Relaxed structures from a DFT study of Cl at the coincidence interface of Cu(111) with Mo(110)

They can include metastable forms and reference structures, such as a clean host or a free molecule. Learned potentials proposed many of the starting structures, and made any amorphous part.

A slab (ClCu120Mo64), relaxed in r2SCAN with the first 36 atoms held:
185
Lattice="0 8.7579 0 -12.641 0 0 0 0 32.21" pbc="T T F"
Mo -4.735 0.002 13.129
Mo -11.056 0.123 13.102
Mo -7.895 0.065 13.141
Mo -1.576 0.065 13.141
Mo -6.315 2.21 13.139
Mo -3.156 2.21 13.139
Mo -12.635 2.297 13.116
Mo -9.477 2.297 13.116
Mo -7.895 4.444 13.141
Mo -4.735 4.381 13.129
Mo -1.576 4.444 13.141
Mo -11.056 4.502 13.102
Mo -6.315 6.589 13.139
Mo -3.156 6.589 13.139
Mo -12.635 6.676 13.116
Mo -9.477 6.676 13.116
Cu -11.056 3.079 15.319
Cu -11.056 7.458 15.319
Cu -12.337 0.943 15.353
Cu -9.775 0.943 15.353
Cu -7.267 1.236 15.44
Cu -2.204 1.236 15.44
Cu -4.735 1.408 15.365
Cu -8.517 3.266 15.421
Cu -0.954 3.266 15.421
Cu -6.01 3.55 15.396
Cu -3.46 3.55 15.396
Cu -12.337 5.322 15.353
Cu -9.775 5.322 15.353
Cu -7.267 5.615 15.44
Cu -2.204 5.615 15.44
Cu -4.735 5.787 15.365
Cu -8.517 7.645 15.421
Cu -0.954 7.645 15.421
Cu -6.01 7.929 15.396
Cu -3.46 7.929 15.396
Mo -12.636 0.071 6.494
Mo -9.473 0.071 6.494
Mo -6.315 0.057 6.501
Mo -3.155 0.057 6.5
Mo -4.735 2.243 6.502
Mo -11.055 2.264 6.492
Mo -7.894 2.253 6.498
Mo -1.576 2.254 6.497
Mo -6.315 4.436 6.501
Mo -3.155 4.436 6.5
Mo -12.637 4.451 6.494
Mo -9.473 4.451 6.494
Mo -11.054 6.643 6.493
Mo -7.894 6.633 6.498
Mo -4.735 6.622 6.502
Mo -1.576 6.633 6.497
Mo -11.056 0.075 8.648
Mo -11.056 4.455 8.648
Mo -7.894 0.064 8.656
Mo -4.734 0.054 8.66
Mo -1.576 0.065 8.656
Mo -6.314 2.247 8.66
Mo -3.155 2.247 8.659
Mo -12.636 2.262 8.651
Mo -9.475 2.262 8.651
Mo -7.894 4.444 8.656
Mo -4.734 4.433 8.659
Mo -1.576 4.444 8.656
Mo -12.636 6.641 8.651
Mo -9.475 6.641 8.651
Mo -6.314 6.625 8.66
Mo -3.155 6.625 8.659
Mo -6.315 0.046 10.912
Mo -3.155 0.046 10.912
Mo -12.637 0.084 10.9
Mo -9.474 0.083 10.9
Mo -4.735 2.227 10.911
Mo -11.055 2.281 10.895
Mo -7.894 2.255 10.908
Mo -1.576 2.255 10.909
Mo -6.315 4.425 10.912
Mo -3.155 4.425 10.912
Mo -12.637 4.463 10.9
Mo -9.473 4.462 10.899
Mo -7.894 6.633 10.909
Mo -4.735 6.606 10.911
Mo -1.576 6.634 10.909
Mo -11.056 6.66 10.895
Cu -11.056 0.356 17.43
Cu -12.326 2.559 17.446
Cu -9.785 2.562 17.446
Cu -11.055 4.734 17.43
Cu -12.325 6.939 17.444
Cu -9.785 6.941 17.446
Cu -8.51 0.419 17.476
Cu -0.96 0.417 17.476
Cu -5.982 0.512 17.497
Cu -3.489 0.51 17.495
Cu -7.238 2.665 17.502
Cu -4.735 2.714 17.486
Cu -2.233 2.662 17.498
Cu -8.51 4.798 17.476
Cu -0.961 4.795 17.476
Cu -5.981 4.892 17.496
Cu -3.488 4.889 17.494
Cu -7.238 7.043 17.501
Cu -2.232 7.041 17.498
Cu -4.735 7.093 17.486
Cu -11.052 1.865 19.503
Cu -8.519 1.893 19.532
Cu -0.953 1.89 19.529
Cu -12.321 4.061 19.506
Cu -9.786 4.063 19.512
Cu -11.054 6.245 19.5
Cu -8.519 6.272 19.531
Cu -0.951 6.27 19.526
Cu -12.322 8.441 19.509
Cu -9.787 8.443 19.51
Cu -5.992 1.924 19.569
Cu -3.481 1.921 19.563
Cu -7.253 4.106 19.556
Cu -4.736 4.118 19.566
Cu -2.22 4.099 19.552
Cu -5.992 6.304 19.567
Cu -3.48 6.301 19.562
Cu -7.254 8.482 19.558
Cu -4.737 8.495 19.568
Cu -2.219 8.479 19.55
Cu -12.32 1.156 21.57
Cu -9.784 1.15 21.585
Cu -7.26 1.172 21.622
Cu -4.739 1.176 21.636
Cu -2.217 1.167 21.613
Cu -11.053 3.34 21.568
Cu -8.519 3.35 21.598
Cu -5.999 3.369 21.627
Cu -3.482 3.362 21.625
Cu -0.947 3.351 21.586
Cu -12.32 5.532 21.571
Cu -9.79 5.535 21.575
Cu -7.263 5.559 21.621
Cu -4.736 5.564 21.634
Cu -2.21 5.551 21.604
Cu -11.055 7.72 21.57
Cu -8.526 7.732 21.599
Cu -6 7.75 21.634
Cu -3.475 7.745 21.624
Cu -0.945 7.731 21.588
Cu -11.056 0.421 23.625
Cu -0.939 0.427 23.64
Cu -12.318 2.613 23.628
Cu -9.792 2.61 23.63
Cu -11.056 4.799 23.627
Cu -8.53 4.803 23.642
Cu -0.939 4.805 23.642
Cu -12.318 6.991 23.632
Cu -9.796 6.987 23.634
Cu -8.515 0.418 23.676
Cu -5.999 0.431 23.713
Cu -3.481 0.426 23.698
Cu -7.252 2.61 23.687
Cu -4.745 2.613 23.701
Cu -2.204 2.619 23.654
Cu -5.998 4.814 23.668
Cu -3.467 4.811 23.664
Cu -7.264 7.012 23.692
Cu -4.734 7.015 23.703
Cu -2.2 6.997 23.657
Cu -11.062 1.878 25.673
Cu -8.569 1.902 25.678
Cu -3.423 1.909 25.698
Cu -0.925 1.883 25.684
Cu -12.314 4.067 25.677
Cu -9.803 4.072 25.679
Cu -7.277 4.089 25.698
Cu -4.718 4.092 25.709
Cu -2.186 4.079 25.697
Cu -8.551 6.249 25.688
Cu -5.998 6.232 25.701
Cu -11.061 6.254 25.675
Cu -3.442 6.255 25.705
Cu -0.926 6.258 25.688
Cu -12.314 8.446 25.675
Cu -9.816 8.443 25.677
Cu -2.174 8.449 25.698
Cu -5.998 1.935 25.775
Cu -7.311 8.432 25.77
Cu -4.685 8.436 25.778
Cl -6.005 0.42 27.596
